Computed values

At the r²SCAN level, Ta2CaN4 (Ama2, no. 40) shows a lattice thermal conductivity along a at 300 K by the Boltzmann equation in r2SCAN of 6.95 W/(m K), a lattice thermal conductivity along b at 300 K by the Boltzmann equation in r2SCAN of 6.95 W/(m K), a lattice thermal conductivity along c at 300 K by the Boltzmann equation in r2SCAN of 16.67 W/(m K), a free path beyond which half of the heat is carried at 300 K by the Boltzmann equation in r2SCAN of 28.7 nm, a mean lattice thermal conductivity with one isotope of each element at 300 K by the Boltzmann equation in r2SCAN of 10.26 W/(m K) and a share of the heat-carrying phonons' scattering that is by four-phonon collisions at 300 K by the Boltzmann equation in r2SCAN of 5.1 %.
According to r2SCAN+rVV10, NdLaSe3 (Pnma, no. 62) has a lattice thermal conductivity along a at 300 K by the Boltzmann equation in r2SCAN of 2.04 W/(m K), a lattice thermal conductivity along b at 300 K by the Boltzmann equation in r2SCAN of 3.06 W/(m K), a lattice thermal conductivity along c at 300 K by the Boltzmann equation in r2SCAN of 1.49 W/(m K), a free path beyond which half of the heat is carried at 300 K by the Boltzmann equation in r2SCAN of 15.9 nm, a mean lattice thermal conductivity with one isotope of each element at 300 K by the Boltzmann equation in r2SCAN of 2.23 W/(m K) and a share of the heat-carrying phonons' scattering that is by four-phonon collisions at 300 K by the Boltzmann equation in r2SCAN of 5.6 %.
At the r²SCAN level, distorted infinite-layer FeCaO2 (remark: without scattering by spins) shows a lattice thermal conductivity along a at 300 K by the Boltzmann equation in r2SCAN of 8.03 W/(m K), a lattice thermal conductivity along b at 300 K by the Boltzmann equation in r2SCAN of 8.03 W/(m K), a lattice thermal conductivity along c at 300 K by the Boltzmann equation in r2SCAN of 4.88 W/(m K), a mean lattice thermal conductivity with one isotope of each element at 300 K by the Boltzmann equation in r2SCAN of 7.01 W/(m K) and a lattice thermal conductivity in its best direction at 300 K by the Boltzmann equation in r2SCAN of 8.03 W/(m K).
At the r2SCAN+rVV10 level, Ni3K2Se4 (Fddd, no. 70) shows a lattice thermal conductivity along a at 300 K by the Boltzmann equation in r2SCAN of 2.14 W/(m K), a lattice thermal conductivity along b at 300 K by the Boltzmann equation in r2SCAN of 2.19 W/(m K), a lattice thermal conductivity along c at 300 K by the Boltzmann equation in r2SCAN of 0.56 W/(m K), a free path beyond which half of the heat is carried at 300 K by the Boltzmann equation in r2SCAN of 14.4 nm, a mean lattice thermal conductivity with one isotope of each element at 300 K by the Boltzmann equation in r2SCAN of 1.66 W/(m K) and a share of the heat-carrying phonons' scattering that is by four-phonon collisions at 300 K by the Boltzmann equation in r2SCAN of 12.2 %.